Simulation summary

At the r2SCAN level, an In atom (bonded to 6 O at 2.09 to 2.55 Å) in amorphous InGaZnO4 (cooled at 3 K/ps) (defect-free, quenched sample 7) (remark: such values missed their lab check, which had only other elements; a learned potential made the glass) shows a quadrupole coupling constant C_Q of ¹¹⁵In of 269 MHz and an electric field gradient asymmetry parameter of 0.30.
According to CCSD(T)//ωB97X-D3(BJ), the gas-phase ion-pair formation e⁻ + GeCl2(PH3) → GeCl2⁻ + PH3⁺ + e⁻ (remark: not checked against measurements) has a 0 K thermochemical limit for the reaction of 8.72 eV.
At the HSE06 on r2SCAN geometries level, an O atom (bonded to 2 In and 1 Zn; 2.82 Å from the defect) at an O vacancy (charge 0; the missing O was bonded to 4 Zn; nearest metals Zn at 1.5 Å, Zn at 1.9 Å, Zn at 2.2 Å, Zn at 2.3 Å and Zn at 3.3 Å) in amorphous indium-zinc oxide (1:3 In:Zn) (remark: such values missed their lab check; a learned potential made the glass; includes a lasting rearrangement of the glass) shows a C_Q (e²qQ/h) of ¹⁷O of 4.11 MHz.
According to HSE06 on r2SCAN geometries, an O atom (bonded to 2 In and 1 Zn at 1.92 to 2.07 Å) in amorphous indium-zinc oxide (5:1 In:Zn) (defect-free, melt-quenched sample 1) (remark: such values missed their lab check; a learned potential made the glass; the sign means little, as η is near 1) has a C_Q (e²qQ/h) of ¹⁷O of 4.92 MHz.
According to ωB97X-D3(BJ), gas-phase ligand exchange between SiH2I2 and SiH2Cl2 to form SiHClI2 and SiH3Cl has a ΔS‡ (298 K, 1 bar, singlet path, vs. separated reactants) of -166.3 J/(mol K) and a ZPVE term in the enthalpy barrier for the singlet channel with respect to infinitely separated reactants of 2.5 kJ/mol.
According to transition-state theory on HSE06-D3(BJ)//r2SCAN+rVV10, the reaction N-H* + Hf(NMe2)4 → N-Hf(NMe2)3* + HNMe2 (Hf(NMe2)4 = tetrakis(dimethylamido)hafnium) at a full inhibitor layer of (dimethylamino)trimethylsilane (bound by SiMe3(NMe2) + H* → SiC3H9* + C2H7N; 2.0 per nm²), less one molecule per cell, on β-Si3N4(0001) with 6.0 OH and 6.0 NH per nm² (1.50 nm² cell, gas at 10 Pa) (remark: not checked against measurements; an unconfirmed saddle; other bonds change too; the slab has a lower form; with estimated vibrations) has a log10 of the net turnover frequency in s⁻¹ at 150 °C, neglecting competing reactions of -4.2, a log10 of the net turnover frequency in s⁻¹ at 250 °C, neglecting competing reactions of -3.8 and a log10 of the net turnover frequency in s⁻¹ at 350 °C, neglecting competing reactions of -3.6.
At the r2SCAN+rVV10 level, a surface Ru atom (bonded to 6 Al and 4 Ru, and to N of the adsorbate; 0.2 Å above the adsorbate-free surface's top heavy atom) beside intact adsorbed HNMe2 on bare RuAl(110) (coverage 1.00 per nm²) shows a distance from Ru to its nearest bonded Al neighbour of 2.58 Å, a length of the longest ruthenium–aluminum bond of 2.67 Å, a smallest bonded Ru–Ru distance of 3.00 Å, a length of the longest ruthenium–ruthenium bond of 3.08 Å and a Ru–N(ads) bond length of 2.25 Å.
According to transition-state theory on ωB97M(2)//PBE0-D3(BJ), the gas-phase reaction Al(OiPr)3 + NH3 → Al(NH2)(OiPr)2 + iPrOH (remark: not checked against measurements; the saddle lies below the separated products; the reactants first form a complex; the barrier from the reactants' complex may be much higher) has a log10 of the effective first-order rate constant in s⁻¹ for 100 Pa of coreactant at 200 °C of 4.9, a log10 of the effective first-order rate constant in s⁻¹ for 100 Pa of coreactant at 300 °C of 4.8 and a log10 of the effective first-order rate constant in s⁻¹ for 100 Pa of coreactant at 400 °C of 4.5.